Calculated properties

HSE06@PBE gives a neutral v(Ca) center in novgorodovaite (CaCH₂O₃Cl) (simulation box of 32 atoms) a calculated largest Eg near the Fermi energy of 5.427 eV and a calculated HOMO-LUMO gap of 5.427 eV.

r2SCAN+rVV10+SOC predicts that a neutral Si(Pt) center (site 1 of 4) in Zr₃TiPt₄Si₄ (Pm, #6) (simulation box of 24 atoms) has an average DOS within approximately ±0.4 eV of the Fermi level of 0.406 states/eV per atom.